Simulation summary

DFT-r2SCAN gives Zr2AlC MAX phase in #194 (+0.5% uniaxial strain along [0001]) a DOS near E_F (about ±0.2 eV) of 0.314 states/eV per atom, a total energy per atom referenced to zero strain of 0.278 meV per atom and a uniaxial normal stress (compression negative) of 1.067 GPa.

DFT-PBE gives tetragonal ZrNbO4 in #123 (+0.8% uniaxial strain along [001]) a DOS near E_F (about ±0.2 eV) of 0.761 states/eV per atom, a total energy per atom referenced to zero strain of 0.820 meV per atom and a uniaxial normal stress (compression negative) of 3.388 GPa.

optB88-vdW predicts that hexagonal Pd2CuBi in #187 has a DOS near E_F (about ±0.2 eV) of 0.421 states/eV per atom and a mean Fermi velocity ⟨v_F⟩ of 6.730 10⁵ m/s.

DFT-PBE predicts that tetragonal TiNb3Co4 in #123 (-1% biaxial strain in the (001) plane) has a DOS near E_F (about ±0.2 eV) of 0.926 states/eV per atom, a near-E_F spin polarization of 37.55 %, a maximum local spin moment of 1.304 Bohr magnetons, a total energy per atom referenced to zero strain of 2.381 meV per atom and a mean in-plane normal stress in the tension-positive convention of -2.441 GPa.

PBE+D3(BJ) predicts that antiperovskite La3AlC (-1.5% biaxial strain in the (001) plane) (remark: doubtful: the k-mesh, or the interpolation on it, may be too coarse) has a DOS near E_F (about ±0.2 eV) of 0.708 states/eV per atom.

DFT-PBE gives hexagonal PbGe3 in #187 (on the lattice of SnGe3) a DOS near E_F (about ±0.2 eV) of 0.142 states/eV per atom.

r2SCAN+rVV10 gives cubic PtPdSi in #216 (+3% biaxial strain in the (001) plane, other dimensions held) a DOS near E_F (about ±0.2 eV) of 0.415 states/eV per atom and a mean Fermi velocity ⟨v_F⟩ of 7.308 10⁵ m/s.

DFT (LDA) gives B2 MgLi a DOS near E_F (about ±0.2 eV) of 0.403 states/eV per atom and a mean Fermi velocity ⟨v_F⟩ of 9.232 10⁵ m/s.

rev-vdW-DF2 predicts that AlBP2 in C2/m has a DOS near E_F (about ±0.2 eV) of 0.048 states/eV per atom.

DFT-r2SCAN predicts that orthorhombic AlSb in #59 (+0.8% biaxial strain in the (100) plane) (remark: doubtful) has a DOS near E_F (about ±0.2 eV) of 0.516 states/eV per atom, a mean Fermi velocity ⟨v_F⟩ of 7.232 10⁵ m/s, a total energy per atom referenced to zero strain of 0.715 meV per atom and a mean in-plane normal stress in the tension-positive convention of 0.754 GPa.

DFT (LDA) predicts that hexagonal MoNbSe4 in #187 (+0.8% biaxial strain in the (0001) plane) has a DOS near E_F (about ±0.2 eV) of 0.478 states/eV per atom.

DFT-PBE predicts that TiBiAl2O6 in R32 has a DOS near E_F (about ±0.2 eV) of 0.312 states/eV per atom, a near-E_F spin polarization of 99.87 % and a maximum local spin moment of 0.938 Bohr magnetons.

DFT-r2SCAN gives monoclinic Bi2Sb2P3Br3 in #8 (on the lattice of Bi2Sb2P3I3) a DOS near E_F (about ±0.2 eV) of 0.288 states/eV per atom.

DFT-PBEsol gives rhombohedral Cu2Ag4GaSi in #166 a DOS near E_F (about ±0.2 eV) of 0.283 states/eV per atom.

DFT-PBE gives hexagonal MnCuP in #189 a DOS near E_F (about ±0.2 eV) of 0.625 states/eV per atom, a near-E_F spin polarization of -0.22 % and a maximum local spin moment of 2.627 Bohr magnetons.

DFT-PBEsol predicts that hexagonal ordered W0.5Mo0.5Ni3 in #187 has a DOS near E_F (about ±0.2 eV) of 0.878 states/eV per atom.